At the HISS level, TiIr6Rh (Fm-3m, cubic) shows a calculated band gap of 0.00 eV. At the RS-DDH level, MgCd5Te6 (C222, orthorhombic) shows a calculated band gap of 1.82 eV. At the r²SCAN+rVV10 level, ZrW2S5Se (Cm, monoclinic) (biaxially strained by +2.25% in the (001) plane) (remark: doubtful) shows an energy relative to the unstrained cell of 7.311 meV/atom. At the HSE06+D3 level, IrSF (P3m1, trigonal) (remark: without LO-TO splitting) shows a highest zone-center phonon of 471 cm⁻¹.